r²SCAN+D3(BJ)-ATM predicts that monoclinic BiSb3SeTe5 in Cm has an average electron effective mass of 0.15 mₑ.
MACE-MPA-0 (machine-learned potential) predicts that orthorhombic CSi3O8 in Fmm2 has a cell volume per atom of 15.7 Å^3/atom.
PET-OMat-S (machine-learned potential) predicts that monoclinic ordered Hf0.5Ti0.5VO4 in Cm (+1.2% isotropic strain within the (010) plane) has a cell volume per atom of 12.5 Å^3/atom.
GGA-PBE predicts that SiC in P3m1 (+3% biaxial strain in the (10-10) plane) has a cell parameter along the c axis of 13.06 Å, a volumetric mass density of 3.002 g/cm³, an avg. NN distance rNN of 1.907 Å, a minimum first-shell coordination distance d_min of Si of 1.907 Å, a maximum first-shell Si–neighbour separation r_max of 1.957 Å and a strain along the (10-10) plane normal of -0.901 %. In experiments on unstrained SiC (6H, P63mc), the density is 3.21 g/cm³.
PBEsol+U gives a sheet of MgH2O2 a lowest zone-center optical phonon frequency (negative if imaginary) of 273.3 cm^-1.
vdW-DF-cx predicts that orthorhombic CuCo2O2S2 in Imma (-0.5% axial strain in the [001] direction) (remark: doubtful) has a density of electronic states g(E) within roughly 0.4 eV on either side of the Fermi level of 0.569 states/eV per atom.
GGA-PBEsol gives tetragonal ordered Ba0.5Sr0.5TiO3 in P4/mmm (+1.2% axial strain in the [100] direction) a cell volume per atom of 12.2 Å^3/atom.
PBEsol0 gives orthorhombic YScAlN3 in Imm2 (at the lattice parameters of YScGaN3) a calculated band gap of 2.27 eV.